Simulation summary

r2SCAN meta-GGA gives Na4IrSbO6 in C2 a mean Bader charge (Na) of 0.87 e, a mean Bader charge (Ir) of 1.33 e, a mean Bader charge (Sb) of 2.87 e and a mean Bader charge (O) of -1.28 e.
r2SCAN meta-GGA gives SrIr6In6 in No. 71 a mean Bader charge (Sr) of 1.35 e, a mean Bader charge (Ir) of -0.84 e and a mean Bader charge (In) of 0.61 e.